HgSeSnTe [Pmc2$_{1}$, orthorhombic]
functional: LDA (VWN)
DOS near E$_{F}$ (about ±0.2 eV): 0.325 states/eV per atom

ordered Si$_{0.5}$Ge$_{0.5}$ [P$\bar{6}$m2, hexagonal], [0001]–[11$\bar{2}$0] shear strain: +2.4%
functional: GLLB-SC
computed E$_{g}$ (direct): 1.010 eV

SnAg2SeSTe [#9]
functional: SevenNet-0+D3(BJ) (machine-learned potential)
G$_{Hill}$: 4.90 GPa
Young's modulus E in the Hill approximation: 14.22 GPa
highest phonon frequency at q = 0 for the cell used in the calculation: 306.6 cm^-1
ΔE$_{mix}$ vs. Cmc21 Ag$_{2}$SnSe$_{2}$Te and Cmc21 Ag$_{2}$SnS$_{2}$Te: -0.513 meV/atom
Poisson's ratio (Voigt–Reuss–Hill average): 0.451
polycrystalline longitudinal sound velocity: 3.107 km s⁻¹

magnesium copper nitride MgCuN [P4$_{2}$/mmc, tetragonal]
functional: HLE17
harmonic mean of the directional hole effective masses: 0.334 m0

W2TiMoSe8 [Pmm2], +2.25% shear strain between [010] and [100]
functional: rVV10
lowest Γ-point phonon frequency excluding acoustic modes (imaginary reported as negative): 19.53 cm^-1

gallium aluminum indium phosphide Ga$_{2}$Al$_{2}$In$_{3}$P$_{7}$ [Imm2, orthorhombic]
functional: DFT-PBEsol
volume: 22 A^3/atom

O$_{6}$PbSrTe [P312, trigonal], [0001]–[11$\bar{2}$0] shear strain: +4.5%
functional: DFT-PBEsol
computed E$_{g}$ (direct): 1.937 eV

Ti6WO12 [R-3]
functional: DFT-r2SCAN
E$_{form}$: -3.0 eV/atom

palladium boride PdB [Cmcm, orthorhombic]
functional: DFT-r2SCAN
volume: 10 A^3/atom

scandium tantalum oxide ScTaO$_{4}$ [I$\bar{4}$m2, tetragonal], uniaxial strain ε = -2.25% along [001]
functional: DFT-r2SCAN
lowest Γ-point phonon frequency excluding acoustic modes (imaginary reported as negative): 98.99 cm^-1
average κ$_{L}$ at 300 K: 15.08 W/mK
300 K lattice thermal conductivity (LTC) transverse to the c axis: 20.25 W/mK
directionally averaged lattice thermal conductivity at 300 K without isotope scattering: 15.09 W/mK

TiW$_{6}$ intermetallic [R$\bar{3}$m, rhombohedral]
functional: MACE-MPA-0 (machine-learned potential)
remark: without LO-TO splitting
top zone-centre optical mode: 284 cm^-1

SbScSe$_{3}$ [P2$_{1}$/m, monoclinic]
functional: PET-OMAD-S+D3(BJ) (machine-learned potential)
volume: 24 A^3/atom

Ba2ZrNbO6 [Fm-3m], at 2 GPa
functional: PBEsol+DMFT
max. long-lived d moment (PM state): 0.259 Bohr magnetons
maximum short-time (τ = 0) d-shell moment: 1.458 Bohr magnetons
quasiparticle mass enhancement 1/Z: 1.254

barium copper sulfide Ba$_{2}$Cu$_{3}$S$_{5}$ [Cmmm, orthorhombic]
functional: DFT-PBEsol
Debye temperature (elastic): 226.5 K

Mg2Pd2Al [Immm]
functional: optB88-vdW
remark: doubtful: it includes the strain energy of another functional's geometry
E$_{form}$: -0.7 eV/atom

ScAgGa [P-6m2], +1.5% uniaxial strain along [1-100], other dimensions held
functional: DFT-HSE06
remark: without LO-TO splitting
top zone-centre optical mode: 206 cm^-1

KNa2TlBrCl3 [Pm]
functional: DFT-PBEsol
static dielectric constant ε$_{0}$: 9

PtCuGa intermetallic [P6$_{3}$/mmc, hexagonal]
functional: rev-vdW-DF2
remark: doubtful: it includes the strain energy of another functional's geometry
E$_{form}$: -0.3 eV/atom

TiVBr6 [P-31m], on the lattice of HfVBr6
functional: r2SCAN+D3(BJ)
mean nearest-neighbor separation: 2.541 Å
avg. NN distance at the Ti site (6 neighbors): 2.534 Å

GePbTe$_{4}$ [I422, tetragonal], biaxially strained by +0.5% in the (001) plane
functional: DFT-r2SCAN
remark: without LO-TO splitting
top zone-centre optical mode: 176 cm^-1

AuCu2Zn [P4/mmm]
functional: PET-OMat-S (machine-learned potential)
volume: 14 A^3/atom

titanium ruthenium molybdenum nitride Ti$_{2}$RuMoN$_{2}$ [Imm2, orthorhombic]
functional: DFT-r2SCAN
electron-phonon coupling constant λ: 0.377
300 K electron mean free path: 4.704 nm

barium rhodium arsenide BaRh$_{2}$As [R$\bar{3}$m, rhombohedral]
functional: DFT-PBEsol
remark: doubtful
ρλ along the c-axis: 39.12 10⁻¹⁶ Ω m²

gallium aluminum phosphide GaAl$_{2}$P$_{3}$ [Cmc2$_{1}$, orthorhombic]
functional: DFT (LDA)
volume: 20 A^3/atom